- Cl-covered Si(001)-2×1, strained by +3.0% in its plane, reaction GeH4(g) + Cl* → H* + GeH3Cl(g) (exchange with a surface group; the two bonds swap partners) at a surface Si atom, 2.51 nm² cell: transition-state theory on RPBE//r²SCAN+rVV10 (remark: not checked against measurements) log10 of the rate of crossing the barrier in s⁻¹ (from the gas at 1 Torr, per free site, 400 °C) -13.0, log10 of the rate of crossing the barrier in s⁻¹ (from the gas at 1 Torr, per free site, 600 °C) -9.2, log10 of the rate of crossing the barrier in s⁻¹ (from the gas at 1 Torr, per free site, 800 °C) -6.8, log10 of the rate of crossing the barrier in s⁻¹ (from the gas at 1 Torr, per free site, 1000 °C) -5.1